Simulation summary

[DFT (r2SCAN)] CsGa4O(OH)3F8 (P1): depth of the hole polaron level = 3.74 eV, stabilisation energy of the self-trapped hole relative to the delocalised hole = 1.86 eV
[DFT (r2SCAN)] NaCl-type BaO: depth of the hole polaron level = 1.07 eV, stabilisation energy of the self-trapped hole relative to the delocalised hole = 0.15 eV, energy level above the VBM of a hole self-trapped on O = 1.07 eV
[DFT (r2SCAN)] BaSi3O7 (P21/c): depth of the hole polaron level = 2.74 eV, stabilisation energy of the self-trapped hole relative to the delocalised hole = 1.17 eV
[r2SCAN+rVV10] AgMg2AlSe4 (No. 121): depth of the hole polaron level = 0.47 eV, stabilisation energy of the self-trapped hole relative to the delocalised hole = 0.11 eV